Calculated properties

Q: What does r2SCAN+rVV10 give for Y$_8$RhGe$_3$Te$_4$ (space group No. 166)?
A: The states at the Fermi level per eV per atom of its element (Y 4d) is 0.66, the states at the Fermi level per eV per atom of its element (Rh 4d) is 0.21, the states at the Fermi level per eV per atom of its element (Ge 4s) is 0.006, the states at the Fermi level per eV per atom of its element (Ge 4p) is 0.12, the states at the Fermi level per eV per atom of its element (Te 5s) is 0.009 and the states at the Fermi level per eV per atom of its element (Te 5p) is 0.047.

Q: What does r2SCAN+rVV10 give for Sb$_2$SiTe$_4$ (space group No. 166)?
A: The bulk over shear modulus is 1.35, the longitudinal sound speed is 3.31 km/s, the transverse sound speed is 2.02 km/s, the mean sound speed is 2.24 km/s, the Debye temperature is 213 K and the minimum lattice thermal conductivity is 0.42 W/(m K).

Q: What does r2SCAN meta-GGA give for NiRh$_2$Pt$_6$ (space group No. 12)?
A: The sizes of spin moments (with spin-orbit coupling, Ni) is 1.06 μB, the sizes of spin moments (with spin-orbit coupling, Rh) is 0.81 μB, the sizes of spin moments (with spin-orbit coupling, Pt) is 0.31 μB and the net spin moment (with spin-orbit coupling) is 4.37 μB per formula unit.

Task: estimate the r2SCAN+rVV10 result for C7H13CoN12 (space group P-1).
Answer: electron density of states mass 14 m_e, effective density of conduction states at 300 K 1.4e+21 per cm³, distance to the next conduction band 0.01 eV, hole mass 34 m_e, hole density of states mass 12 m_e and effective density of valence states at 300 K 1.1e+21 per cm³